crystal & space group & case & method & remark & result \\
\hline
3C-SiC & F-43m & Cu on Si's site, net spin 2 μB at charge -1 and 1 μB at charge -2 & DD-r2SCAN & the spin is unsure & ΔQ in the one-dimensional configuration coordinate diagram (-1/-2) 0.74 amu^½ Å; max. atomic displacement, -1/-2 0.05 Å \\
interstitial H in the HfO2/Si(001) interface region & - & 0.6 Å into amorphous HfO2 from interface 2 (lower Si(001)/HfO2 interface), bonded to 1 O at charge +1 and to 1 Si at charge -1 & DFT-HSE06 & one site in one model; one charge is only metastable; this method missed its lab check; includes rebonding & ΔQ = (Σ mi ΔR_i²)^½ between charge states +1 and 0 6.7 amu^½ Å \\
anatase TiO2 & I41/amd & Co on Ti's site, net spin 4 μB at charge -1 and 3 μB at charge -2 & HISS & - & ΔQ in the one-dimensional configuration coordinate diagram (-1/-2) 1.44 amu^½ Å; max. atomic displacement, -1/-2 0.18 Å \\
beta-Si3N4 & P63/m & Tc on Si's site, net spin 1 μB at charge 0 and 0 μB at charge -1 & DD-r2SCAN & - & ΔQ in the one-dimensional configuration coordinate diagram (0/-1) 1.39 amu^½ Å; max. atomic displacement, 0/-1 0.11 Å \\
an O vacancy near the interface of amorphous La2O3 on amorphous SiO2 & - & 3.3 Å into the amorphous SiO2 from interface 2, at a site bonded to 2 Si & DFT-HSE06 & one site in one model; a metastable level; this method missed its lab check; includes rebonding & ΔQ = (Σ mi ΔR_i²)^½ between charge states +1 and 0 14.8 amu^½ Å \\
zinc-blende GaP & #216 & substitutional osmium on the gallium site (Os(Ga)), net spin moment: 1 μB for charge 0, 2 μB for charge -1 & DD-r2SCAN & the spin is unsure & ΔQ in the one-dimensional configuration coordinate diagram (0/-1) 2.05 amu^½ Å; max. atomic displacement, 0/-1 0.09 Å \\
c-In2O3 & - & substitutional rhenium on the indium site (Re(In)), In site, CN = 6 (O), d_avg = 2.19 Å, M = 1 μB (q = +3), 2 μB (q = +2) & DD-r2SCAN & - & ΔQ in the one-dimensional configuration coordinate diagram (+3/+2) 2.20 amu^½ Å; max. atomic displacement, +3/+2 0.18 Å \\
GeO2/Ge(110) interface with a nearby oxygen vacancy & - & 5.2 Å from interface 1 in a-GeO2, coordinated by 2 Ge & DFT-HSE06 & one site in one model; one charge is only metastable; this method missed its lab check; includes rebonding & ΔQ = (Σ mi ΔR_i²)^½ between charge states +2 and 0 27.0 amu^½ Å \\
near-interface H interstitial in the nitrided SiO2/4H-SiC(11-20) stack & - & 2.1 Å deep in the amorphous SiO2 measured from interface #1, number of bonds: 1 to N for charge +1 e, 1 to Si for charge -1 e & DFT-HSE06 & one site in one model; one charge is only metastable; its rebonding leaves an atom further out short of a bond; its depth differs with its charge; this method missed its lab check; includes rebonding & ΔQ = (Σ mi ΔR_i²)^½ between charge states +1 and 0 8.7 amu^½ Å \\
rhombohedral perovskite LaAlO3 & - & aluminum-site vacancy (V(Al)), net spin moment: 1 μB for charge -2, 0 μB for charge -3 & DFT-r2SCAN & one charge is never the lowest (negative U) & ΔQ in the one-dimensional configuration coordinate diagram (-2/-3) 1.13 amu^½ Å; max. atomic displacement, -2/-3 0.04 Å \\
wurtzite GaN & #186 & substitutional lithium on the gallium site paired with substitutional germanium on the gallium site (Li(Ga)–Ge(Ga)), net spin moment: 1 μB for charge 0, 0 μB for charge -1 & DFT-r2SCAN & - & ΔQ in the one-dimensional configuration coordinate diagram (0/-1) 1.47 amu^½ Å; max. atomic displacement, 0/-1 0.17 Å \\
sapphire (Al2O3) & - & hydrogen in an interstitial position paired with substitutional carbon on the oxygen site (H(i)–C(O)), total magnetic moment 1 μB for q = +2 and 0 μB for q = +1, metastable configuration at q = +2 & HISS & one charge is never the lowest (negative U) & ΔQ in the one-dimensional configuration coordinate diagram (+2/+1) 1.86 amu^½ Å; max. atomic displacement, +2/+1 0.47 Å \\
Hf1 O4 Zr1 & #7 & substitutional nitrogen on the oxygen site (N(O)), at an O site coordinated by 2 Hf and 2 Zr (mean distance 2.19 Å), magnetic moment 0 μB in charge state +7 and 1 μB in charge state +6, metastable configuration in charge state +6 & DFT-r2SCAN & it has rearranged away from the named sites; one charge is never the lowest (negative U); an unsure charge correction; a lower structure may be missing & ΔQ in the one-dimensional configuration coordinate diagram (+7/+6) 2.44 amu^½ Å; max. atomic displacement, +7/+6 0.23 Å \\
wurtzite ZnO & P63mc & C on O's site, net spin 0 μB at charge +6 and 1 μB at charge +5, in a metastable form at charge +6 & DD-r2SCAN & one charge is never the lowest (negative U); an unsure charge correction & ΔQ in the one-dimensional configuration coordinate diagram (+6/+5) 10.28 amu^½ Å; max. atomic displacement, +6/+5 0.86 Å \\
quartz-type GeO2 & - & germanium-site vacancy (V(Ge)), total magnetic moment 0 μB for q = 0 and 1 μB for q = -1, metastable configuration at q = -1 & HISS & one charge is never the lowest (negative U) & ΔQ in the one-dimensional configuration coordinate diagram (0/-1) 6.69 amu^½ Å; max. atomic displacement, 0/-1 0.39 Å \\
H_i near the a-SiO2/1L-MoS2 interface & - & depth 0.4 Å in 1L-MoS2 (from interface 2), 1 O neighbours at q = +1, 1 S neighbours at q = -1 & HSE06+D3(BJ) & one site in one model; includes a wider rearrangement of the stack; this method missed its lab check; includes rebonding & ΔQ = (Σ mi ΔR_i²)^½ between charge states +1 and -1 7.1 amu^½ Å \\
N_O defect near the interface between amorphous HfO2 and the amorphous InGa3Zn2O8 beneath it & - & site in the amorphous InGa3Zn2O8 film, 2.3 Å off interface 1, bonds to 2 gallium and 1 indium & DFT-HSE06 & one site in one model; the glass itself may hold the carrier; includes a wider rearrangement of the stack; not converged with the cell's size; this method missed its lab check; includes rebonding & ΔQ = (Σ mi ΔR_i²)^½ between charge states +1 and 0 11.2 amu^½ Å \\
diamond cubic Si & #227 & substitutional antimony dopant paired with a substitutional platinum dopant (Sb(Si)–Pt(Si)), net spin moment: 1 μB for charge 0, 0 μB for charge -1 & DFT-r2SCAN & the spin is unsure & ΔQ in the one-dimensional configuration coordinate diagram (0/-1) 4.80 amu^½ Å; max. atomic displacement, 0/-1 0.28 Å \\
tetragonal Hf1 O4 Si1 & #141 & substitutional titanium on the hafnium site (Ti(Hf)), net spin moment: 1 μB for charge -1, 2 μB for charge -2 & DFT-r2SCAN & - & ΔQ in the one-dimensional configuration coordinate diagram (-1/-2) 2.12 amu^½ Å; max. atomic displacement, -1/-2 0.27 Å \\
interstitial H in the Al2O3/Si(001) interface region & - & interface 2 (lower (001) face of Si, against Al2O3), 7.9 Å into the Si, coordinated by 2 Si in charge state +1 and by 1 Si in charge state -1 & DFT-HSE06 & one site in one model; its depth differs with its charge; this method missed its lab check; includes rebonding & ΔQ = (Σ mi ΔR_i²)^½ between charge states +1 and -1 5.0 amu^½ Å \\
beta-Ga2O3 & C2/m & N on O's site next to interstitial H, on the O site with 3 Ga neighbours at a mean 1.87 Å, net spin 1 μB at charge +1 and 0 μB at charge 0, in a metastable form at charge +1 & DFT-HSE06 & one charge is never the lowest (negative U) & ΔQ in the one-dimensional configuration coordinate diagram (+1/0) 3.04 amu^½ Å; max. atomic displacement, +1/0 0.20 Å \\
rutile SnO2 & - & substitutional iron on the tin site (Fe(Sn)), net spin moment: 4 μB for charge 0, 5 μB for charge -1 & DFT-r2SCAN & - & ΔQ in the one-dimensional configuration coordinate diagram (0/-1) 1.57 amu^½ Å; max. atomic displacement, 0/-1 0.16 Å \\
wurtzite AlN & - & substitutional molybdenum on the aluminum site (Mo(Al)), net spin moment: 4 μB for charge -1, 5 μB for charge -2 & DFT-HSE06 & - & ΔQ in the one-dimensional configuration coordinate diagram (-1/-2) 3.23 amu^½ Å; max. atomic displacement, -1/-2 0.30 Å \\
monoclinic Ga1 In1 O4 Zn1 & #10 & fluorine in an interstitial position paired with substitutional aluminum on the gallium site (F(i)–Al(Ga)), ordered-cation model, N↑ − N↓ equivalent to 2 μB at q = +1 and 1 μB at q = 0 & DD-r2SCAN & the same atoms are lower as another defect & ΔQ in the one-dimensional configuration coordinate diagram (+1/0) 3.64 amu^½ Å; max. atomic displacement, +1/0 0.26 Å \\
zinc-blende InP & #216 & substitutional titanium on the indium site (Ti(In)), net spin moment: 0 μB for charge +1, 1 μB for charge 0 & HISS & - & ΔQ in the one-dimensional configuration coordinate diagram (+1/0) 1.61 amu^½ Å; max. atomic displacement, +1/0 0.08 Å \\
monoclinic HfO2 & P21/c & In on Hf's site next to Nb on Hf's site, net spin 0 μB at charge 0 and 1 μB at charge -1 & DFT-HSE06 & - & ΔQ in the one-dimensional configuration coordinate diagram (0/-1) 1.33 amu^½ Å; max. atomic displacement, 0/-1 0.10 Å \\
zircon (ZrSiO4) & - & substitutional nitrogen on the oxygen site (N(O)), net spin moment: 1 μB for charge +4, 2 μB for charge +3 & DFT-HSE06 & it has rearranged away from the named sites; the same atoms are lower as another defect; one charge is never the lowest (negative U) & ΔQ in the one-dimensional configuration coordinate diagram (+4/+3) 9.58 amu^½ Å; max. atomic displacement, +4/+3 1.22 Å \\
N on O's site near the interface of amorphous Al2O3 on amorphous InGaZn4O7 & - & 0.3 Å into the amorphous Al2O3 from interface 1, at a site bonded to 1 Al + 1 Ga + 2 Zn & DFT-HSE06 & one site in one model; not converged with the cell's size; this method missed its lab check; includes rebonding & ΔQ = (Σ mi ΔR_i²)^½ between charge states +1 and -1 13.5 amu^½ Å \\
α-quartz SiO2 & - & hydrogen in an interstitial position paired with substitutional aluminum on the silicon site (H(i)–Al(Si)), net spin moment: 1 μB for charge +1, 0 μB for charge 0 & HISS & - & ΔQ in the one-dimensional configuration coordinate diagram (+1/0) 2.00 amu^½ Å; max. atomic displacement, +1/0 0.17 Å \\
zinc-blende ZnS & #216 & substitutional gold on the zinc site (Au(Zn)), net spin moment: 1 μB for charge 0, 0 μB for charge -1 & DFT-r2SCAN & - & ΔQ in the one-dimensional configuration coordinate diagram (0/-1) 5.29 amu^½ Å; max. atomic displacement, 0/-1 0.32 Å \\
zinc-blende ZnSe & F-43m & Pb on Zn's site, net spin 1 μB at charge +1 and 0 μB at charge 0 & DFT-HSE06 & - & ΔQ in the one-dimensional configuration coordinate diagram (+1/0) 2.34 amu^½ Å; max. atomic displacement, +1/0 0.11 Å \\
V_P near the HfO2/InP(001) interface with In termination & - & 2.0 Å into the InP from interface 2, the lower cation-terminated (001) face of InP against HfO2, at a site bonded to 4 In & DFT-HSE06 & one site in one model; one charge is only metastable; the defect moves or rebonds away from this site; includes a wider rearrangement of the stack; not converged with the cell's size; this method missed its lab check; includes rebonding & ΔQ = (Σ mi ΔR_i²)^½ between charge states -1 and -3 33.6 amu^½ Å \\